Simulation summary

| crystal | space group | case | method | remark | result | expt. |
|---|---|---|---|---|---|---|
| 6H-BaTcO3 | P63/mmc | (10-11) surface | r2SCAN | on (10−11), next to Ba and Tc | r2SCAN activation energy for H2 dissociation from the gas phase 0.164 eV | - |
| Hf2NbSi2 | P4/mbm, no. 127 | (211) surface plane | r2SCAN | - | surface energy γ 2.3 J m⁻² | - |
| Ag40ZrSi7O32 | Cm, no. 8 | - | r2SCANh | - | theoretical Eg (with SOC) 1.52 eV; crystallographic density Dx 7.45 g/cc; energy relative to competing phases 27 meV atom⁻¹ | - |
| Zr2TiO6 | P42/mnm, no. 136 | yttrium replacing titanium | r2SCAN, against HSE06's band edges | - | acceptor ionization energy 0.22 eV; deepest defect transition level, from the nearer of the VBM and CBM 0.22 eV | - |
| AgCd2AlSe4 | I-42m | - | HSE06 | - | theoretical smallest direct band-gap energy Eg,dir 1.83 eV; theoretical Eg (with SOC) 1.76 eV | - |
| MgPd6Sn | P4/mmm, no. 123 | (001) surface plane | r2SCAN | - | surface energy γ 1.5 J m⁻² | - |
| alpha-Ti | - | single chromium impurity atom | PBEsol | - | enthalpy of solution of Cr substituting for Ti 0.92 eV; solution energy of Cr on the Ti site at saturation 1.09 eV; volume change per Cr atom substituting for Ti -4.6 Å^3 | - |
| ZrCo2Si2 | I4/mmm, no. 139 | - | PBEsol | - | bulk modulus B 201 GPa | - |
| Mn2Ti3O8 | P4332 | neutral O vacancy, O-rich | r2SCAN | - | E_form 5.7 eV | - |
| MgB2C2 | Cmce | - | HSE06 | - | theoretical bandgap energy 1.9 eV | - |
| AgHf7O16 | P1, no. 1 | - | PBE0 | - | theoretical bandgap energy 3.0 eV | - |
| Sr16Ge7O29(CO3) | P1, no. 1 | no spin | r2SCANh | - | V/N 15 Å³ per atom | - |
| Sc17RuMo3O36 | P1, no. 1 | - | r2SCAN | the magnetic order is undecided | maximum on-site magnetic moment 1.68 Bohr magnetons; spontaneous magnetization 0.05 T; ferromagnetic stabilization energy relative to the lowest competing magnetic order 0.0 meV per magnetic atom | - |
| Ag4CuF5 | I4/m, no. 87 | - | r2SCAN | - | total magnetic moment per atom 0.0 Bohr magnetons per atom | - |
| SrTiN2 | P4/nmm, no. 129 | neutral nitrogen monovacancy | r2SCAN with the RPA's correction | - | RPA-corrected E_f(V_N) 2.79 eV | - |
| Y3GeO7 | C2221 | - | r2SCAN | the magnetic order is undecided | maximum on-site magnetic moment 0.42 Bohr magnetons; spontaneous magnetization 0.08 T; ferromagnetic stabilization energy relative to the lowest competing magnetic order 0.0 meV per magnetic atom | - |
| BiInO2 | P63/mmc, no. 194 | (20-21) surface plane | r2SCAN | - | surface energy γ 0.8 J m⁻² | - |
| Na3PS4 | I-43m, no. 217 | no spin | r2SCAN+rVV10 | - | formation enthalpy -1.1 eV/atom | - |
| K4Sn2Si3O12 | R-3c, no. 167 | - | r2SCAN | - | V/N 13 Å³ per atom | - |
| Sr7NiTi6Ir2O24 | P1, no. 1 | - | HSE06 | - | V/N 12 Å³ per atom | - |
| scheelite LuVO4 | - | - | HSE06 | - | theoretical smallest direct band-gap energy Eg,dir 4.33 eV; crystallographic density Dx 7.06 g/cc; energy relative to competing phases 44 meV atom⁻¹ | LuVO4 (I41/amd): band gap = 3.8 eV (single crystal); LuVO4 (zircon type, I41/amd): density = 6.23 g/cm³ |
| CdAl10O16 | R3m, no. 160 | - | HSE06 | - | theoretical Eg (with SOC) 5.62 eV | - |
| ordered Mg0.5Cd0.5Se | P-4m2, no. 115 | (001) surface plane | r2SCAN | - | surface energy γ 0.5 J m⁻² | - |
| NaPd2Ag | I4/mmm, no. 139 | (110) surface plane | r2SCAN | - | surface energy γ 1.0 J m⁻² | - |
| BiHgO3 | R3, no. 146 | - | r2SCAN+rVV10 | - | V/N 15 Å³ per atom | - |
| NbMnGe | P-62m | - | r2SCAN | - | maximum on-site magnetic moment 3.29 Bohr magnetons; spontaneous magnetization 0.00 T; magnitude of the spin polarisation P at the Fermi energy 0.00 %; ferromagnetic stabilization energy relative to the lowest competing magnetic order -37 meV per magnetic atom | - |
| ZrNbO4F | P2221, no. 17 | - | r2SCAN | - | shear modulus 68 GPa; Young's modulus E 178 GPa | - |
| HgInGaS4 | I-4 | (101) surface | r2SCAN | may be polar | surface energy γ 0.4 J m⁻² | - |
| MoTe7S8O32 | P1 | no spin | r2SCAN | - | crystallographic density Dx 3.86 g/cc; atomisation energy per atom 3.92 eV/atom | - |
| ScGaN2 | Pmc21 | - | HSE06 | - | theoretical smallest direct band-gap energy Eg,dir 3.76 eV; crystallographic density Dx 4.64 g/cc; energy relative to competing phases 197 meV atom⁻¹ | - |
| NASICON Nb2(PO4)3 | - | - | HSE06 | - | theoretical bandgap energy 0.0 eV | - |
| ZrV5C6 | C2/m, no. 12 | (131) surface plane | r2SCAN | - | work function φ 3.9 eV | - |